Simulation summary

amorphous Al2O3 with 7.2 F per nm², surface Al atom (bonded to F and 3 O; 1.6 Å below the adsorbate-free surface's top heavy atom) beside intact adsorbed H2O, coverage 0.90 per nm² / PBEsol ΔSCF on r2SCAN+rVV10 geometries (remark: its lab check passed, but had no case like this; one small patch, and a learned potential made the glass; the surface is metastable, as it has a lower form; its calibration, in a metal, may not carry over; a bond of the surface opens) / binding energy Eb of the aluminum 2p3/2 level with respect to the vacuum level of the surface without adsorbates (calibrated to one measured line) 80.82 eV
bare NiAl (110) substrate, surface Al atom (bonded to 6 Ni and 2 Al, and to N of the adsorbate; 0.2 Å above the adsorbate-free surface's top heavy atom) beside intact adsorbed MeNH2, 1.08 nm⁻² coverage / r2SCAN ΔSCF on r2SCAN+rVV10 geometries (remark: its lab check passed, but had no case like this; its calibration, in a metal, may not carry over) / Al 2p3/2 core-level binding energy relative to EF (calibrated against one experimental peak) 72.74 eV
bare RuAl (110) substrate, surface Al atom (bonded to 6 Ru and 4 Al, and to Br of the adsorbate; 0.1 Å below the adsorbate-free surface's top heavy atom; one of 2 alike) beside reacted SiBr4 (split into BrSi (on Ru), 2 × Br (on Al and Ru) and Br (on Ru)), 1.00 nm⁻² coverage / RPBE ΔSCF on r2SCAN+rVV10 geometries (remark: its lab check passed, but had no case like this; its calibration, in a metal, may not carry over; other products may be lower) / Al 2p3/2 core-level binding energy relative to EF (calibrated against one experimental peak) 72.38 eV
hydrogen-passivated Si(100)-2×1 surface with a single H on every dimer atom, Al atom (in C2H6Al; bonded to 2 C, and to Si of the surface) of reacted AlHMe2 (inserted into a surface Si-Si bond), 0.85 nm⁻² coverage / HSE06 ΔSCF on r2SCAN+rVV10 geometries (remark: its lab check passed, but had no case like this; its calibration, in a metal, may not carry over; other products may be lower) / binding energy Eb of the aluminum 2p3/2 level with respect to the vacuum level of the surface without adsorbates (calibrated to one measured line) 77.56 eV